Calculated properties

r2SCAN gives a La-on-In substitution (LaIn) in bixbyite In2O3 (Ia-3) (C2-symmetric In site, charge +2) a displacement of La from the lattice site of 0.21 Å.